Computed values

Rb3RhF6 (space group P-1), neutral Rb vacancy (7-fold site), 30-atom cell; PBEsol+DMFT; largest screened d-shell local moment in the paramagnetic phase 0.024 μB; largest instantaneous d-shell magnetic moment 0.856 μB
CmCl3 (space group P63/m), (0001) surface, 4.1 Å film; r2SCAN+SOC; magnetic moment per atom 1.7 μB/atom